Calculated properties

crystal & system & method & remark & net growth per cycle (GPC) of Ru at 100 °C [atoms/nm²] \\
\hline
thermal atomic layer deposition of Ru on Ru(0001) using RuH2(PF3)4, O2 and H2, pulsed in that order & doses: 10 Pa for 2 s then 100 Pa for 10 s then 100 Pa for 10 s, with 5 s purges & a mean-field microkinetic model on rev-vdW-DF2 (worse than guessing on published processes) & this model missed its lab check; no growth of Ru, with solid RuO2 favoured; that may be false, as this functional puts deposition too far uphill; not yet steady & 0.10 \\